First-principles data

Formula	Space group	System	Method	Remark	Isotropic part of the ²⁹Si hyperfine tensor [MHz]	²⁹Si dipolar hyperfine coupling T (A∥ = a_iso + 2T) [MHz]
diamond cubic Si	Fd-3m	B on Si's site next to S on Si's site, charge 0, spin 1/2, about C3v symmetry, nucleus: Si with 1 S at 2.33 Å and 3 Si at 2.34 to 2.37 Å, 4.37 Å from the atom with the most spin, mean of 3 alike	r²SCAN on HSE06 geometries	probably depends on the cell's size; the isotropic part lacks core polarization	-8.27	-4.42